rev-vdW-DF2 run on LiCdI3 (space group C2/m), sheet, 2 layers finished: ionization energy = 6.37 eV
HSE06+D3 run on SnPtSSe3 (space group Cm, No. 8), 2D sheet, number of layers: 2 (remark: doubtful) finished: ionization energy = 6.27 eV
PBEsol run on CoTeO3 (cobalt(II) tellurite) (space group Pnma, No. 62), (001) facet, 10.5 Å thin film (remark: not the ground state) finished: ionization energy = 4.53 eV
r²SCAN run on BaCu2Te2 (space group Pnma), (010) surface, 8.8 Å film finished: ionization energy = 3.87 eV
HSEsol run on Cs2LaAgI6, (10-10)-oriented film, thickness: approx. 7 Å finished: ionization energy = 5.75 eV
N12-SX run on CdO (space group I4/mcm), (100) surface, 7.6 Å film finished: ionization energy = 5.38 eV
PBEsol run on GdScO3 (gadolinium scandium oxide) (space group P21/m, No. 11), (001) facet, 12.0 Å thin film finished: ionization energy = 5.44 eV
HSE06 run on (101) Cu2CoBr4 surface (space group I-42m, No. 121), 4.9 Å thin film finished: ionization energy = 6.59 eV
PBEsol run on (010) NaLiTe surface (space group Pnma, No. 62), 6.8 Å thin film finished: ionization energy = 4.78 eV
HISS run on (101) La2Zr2O5Te2 surface (space group I4/mmm, No. 139), 8.1 Å thin film finished: ionization energy = 3.79 eV
PBEsol run on SrI2 (strontium diiodide) (space group Pbca, No. 61), (010) facet, 15.2 Å thin film finished: ionization energy = 6.50 eV
LDA run on (100) In2AlN3 surface (space group I-4m2, No. 119), 6.7 Å thin film finished: ionization energy = 5.55 eV
SCAN+rVV10 run on YCuO3 (space group Pbcm), (010) surface, 18.2 Å film finished: ionization energy = 5.67 eV
GAM run on beta-B2O3 (space group Cmc21), (010) surface, 6.9 Å film finished: ionization energy = 7.79 eV
HSEsol run on (100) MgZrTiO5 surface (space group C2/m, No. 12), 10.0 Å thin film finished: ionization energy = 8.32 eV
HSE06 run on (11-20) NaTl2CrCl6 surface (space group P-3m1, No. 164), 6.9 Å thin film finished: ionization energy = 7.69 eV